{"compound": "initially unpassivated platinum (111) surface with chlorine adsorbed to an areal density of 3.7 atoms/nm²", "system": "0.80 nm² surface cell", "method": "r2SCAN+rVV10", "remark": "r2SCAN+rVV10's magnetism here may be an artefact; this method missed its lab check on level shifts", "φ [eV]": 5.62, "Φ(modified) − Φ(unmodified) [eV]": -0.17}